First-principles data

Crystal & Case & Functional & Remark & Result \\
\hline
amorphous InGaZnO4 & O atom (bonded to 1 In, 2 Ga and 1 Zn; 3.33 Å from the defect) at an O vacancy holding one H (charge -1; as H on metal; the missing O was bonded to 2 In, 1 Ga and 1 Zn; nearest metals In at 1.6 Å, In at 2.0 Å, Zn at 2.2 Å, Ga at 3.3 Å and Ga at 3.4 Å) & r²SCAN & not checked against measurements; a learned potential made the glass; metals trap two of the electrons, and in HSE06 such forms are almost never as stable as charge +1; without the cell's charged background, about 0.2 eV higher per unit of positive charge; with the core hole its sign may differ & initial-state O 1s binding-energy shift (relative to its element's mean in the defect-free film) 0.10 eV; initial-state O 1s binding-energy shift (relative to the same atom without the defect) -0.30 eV \\
hydroxylated α-cristobalite SiO$_2$(101) (single silanols, 4.9 OH/nm²) & surface O atom (bonded to Si, and to Ta of the adsorbate; 0.3 Å below the adsorbate-free surface's top heavy atom) beside the adsorbed product of the step O-TaCl4* + H2O → O-TaCl3(OH)* + HCl (earlier: TaCl5 binds at O-H and loses Cl as HCl), surface coverage 0.61 nm⁻² & r²SCAN on r²SCAN+rVV10 geometries & the product may have lower forms & Bader charge of O (ground state) -1.35 e; Bader charge of O (with the core hole, counting its charge) -0.81 e \\